hexagonal Al₃Ir (P6₃/mmc, hexagonal); PET-OMat-S (machine-learned potential); E_f: -0.7 eV per atom
La5Ta2O12 (C2/m); DFT (PBEsol); average volume per atom: 15 Å^3/atom
trigonal Ni₅Pd (101̄0) surface (P3̄m1, trigonal), 11.0 Å film; r²SCAN+rVV10; net magnetization: 0.7 μB per atom
monoclinic Br₂Cl₂Zr (P2/c, monoclinic); r²SCAN+D3(BJ); Hill-averaged shear modulus GH: 5.78 GPa; Hill Young's modulus EH: 14.93 GPa; Voigt-Reuss-Hill Poisson ratio ν_VRH: 0.292
rock-salt AmP; HSEsol (remark: doubtful: the run may have ended in a false, metastable or unconverged electronic or spin state); DOS near EF (about ±0.2 eV): 0.760 states/eV per atom; spin polarization near the Fermi level: 95.71 %
hexagonal Hf₃N₆Nb₂Zr (P6̄m2, hexagonal), neutral Hf vacancy (site 2 of 2), 48-atom cell; DFT (PBEsol); DOS near EF (about ±0.4 eV): 0.337 states/eV per atom
orthorhombic Au₄In₂Pd (Cmmm, orthorhombic), Cd atom occupying an In lattice site, 1 in 8; HSE12s; DOS near EF (about ±0.4 eV): 0.301 states/eV per atom
cubic VW (Pm3̄m, cubic); HSE06 hybrid DFT; DOS near EF (about ±0.4 eV): 0.751 states/eV per atom
tetragonal K₂O₆SnTi (P4mm, tetragonal), In atom occupying a Sn lattice site, 1 in 4; PET-OMat-S (machine-learned potential); energy of substitution: 2.1 eV
BaZnO2 (Pnma), (100) surface, 6.0 Å film; HISS+SOC; calculated direct band gap: 3.418 eV
rhombohedral S₃Sr₄ (R3̄m, rhombohedral); DFT-LDA (remark: doubtful: it includes the strain energy of another functional's geometry); E_f: -1.9 eV per atom
tetragonal Ag₂MoPd₉ (P4/mmm, tetragonal), neutral Pd vacancy (site 2 of 4), 24-atom cell, from the pure elements; DFT (PBEsol); defect formation enthalpy ΔHf: 1.2 eV
monoclinic AsAuTe₄ (C2/m, monoclinic); HSE06 hybrid DFT; calculated Eg: 0.0 eV
hexagonal AsBNb₂ (112̄0) surface (P6₃/mmc, hexagonal), 6.7 Å film; HSE06 hybrid DFT; work function Φ: 4.2 eV
monoclinic Co₂Ni₃Pd₃ (Cm, monoclinic), Ag atom occupying a Pd lattice site (next to 2 Co, 5 Ni and 5 Pd), 1 in 9; vdW-DF2; DOS near EF (about ±0.4 eV): 1.298 states/eV per atom; spin polarization near the Fermi level: -62.64 %; total spin moment ms of the cell: 18.36 μ_B; maximum local spin moment: 1.797 μ_B
trigonal Hf₅S₃Se₅Te₂ (P3m1, trigonal), neutral interstitial Se, 45-atom cell; rev-vdW-DF2; DOS near EF (about ±0.4 eV): 0.257 states/eV per atom
monoclinic Al₅GaN₅P (Cm, monoclinic), neutral N vacancy (site 5 of 5), 36-atom cell; DFT (PBEsol); maximum local spin moment: 0.087 μ_B
trigonal MoNbS₆W (P3m1, trigonal), As atom occupying a S lattice site (site 1 of 6), 1 in 24; r²SCAN+SOC (remark: doubtful: it includes the strain energy of another functional's geometry); energy of substitution: 2.3 eV
tetragonal N₂TaTi₂V (P4mm, tetragonal); PBEsol+DMFT; maximum long-time d-shell magnetic moment in the paramagnetic phase: 0.240 μ_B; maximum equal-time d-shell moment: 1.834 μ_B; mass enhancement m*/m: 1.215
tetragonal Al₇Co₃Ni₄ (P4mm, tetragonal); EAM (force field); C44: 68.00 GPa; Voigt-Reuss-Hill Poisson ratio ν_VRH: 0.392
Pb2HgO2Cl2 (C2/m), (010) surface, 5.8 Å film; HSE06 hybrid DFT; valence band maximum below the vacuum level: 6.4 eV
Mg2C3 (C2/m), Al substituting for Mg, 1 in 24; r2SCAN meta-GGA; calculated max. energy gap near EF: 1.452 eV; calculated energy gap between occupied and unoccupied states: 0.000 eV
tetragonal Ga₃Zr₅ (I4/mcm, tetragonal); PET-OMAD-S (machine-learned potential); Hill-averaged shear modulus GH: 40.36 GPa; Hill Young's modulus EH: 107.1 GPa; C11: 185.8 GPa; C12: 84.14 GPa; C13: 57.85 GPa; C33: 165.8 GPa
rhombohedral CSi₈Sn (112̄0) surface (R3m, rhombohedral), 7.5 Å film; HISS (remark: doubtful); calculated Eg: 0.2 eV
orthorhombic MgO₃V (Cmcm, orthorhombic), Ru atom occupying a vanadium lattice site, 1 in 6; r2SCAN meta-GGA; a: 5.302 Å; unit-cell parameter b: 10.04 Å; cell parameter along the c axis: 5.283 Å; mean dopant–nearest-neighbour distance: 1.775 Å; ΔV_atom/V_atom: 1.439 %
orthorhombic C₂Ge₂Si₃Sn (1 1 0) surface (Fmm2, orthorhombic), 9.8 Å film; HSE06 hybrid DFT; electron affinity: 4.4 eV
Li2HgSiSe4 (I-42m), (100) surface, 8.6 Å film; r2SCAN meta-GGA; electron affinity: 4.3 eV
triclinic Bi₃Fe₃O₁₂PbTi (P1, triclinic), neutral O vacancy (site 11 of 12), 40-atom cell; DFT (PBEsol) (remark: not the ground state); total spin moment ms of the cell: 28 μ_B; maximum local spin moment: 3.599 μ_B
hexagonal HfSc₂Zn₆ (101̄0) surface (P6/mmm, hexagonal), 12.9 Å film; DFT (PBEsol); DOS near EF (about ±0.2 eV): 0.822 states/eV per atom
ZrTa2WC4 (I-4m2), (100) surface, 11.2 Å film; r²SCAN+SOC; work function Φ: 3.4 eV
tetragonal Ni₃Ti₅ (1 1 0) surface (P4/mmm, tetragonal), 10.5 Å film; r²SCAN+rVV10; DOS near EF (about ±0.2 eV): 1.067 states/eV per atom
monoclinic Ga₂O₇Ti₂ (P2₁/c, monoclinic), Zn atom occupying a Ga lattice site, 1 in 8; SOGGA (remark: doubtful: it includes the strain energy of another functional's geometry); energy of substitution: 3.1 eV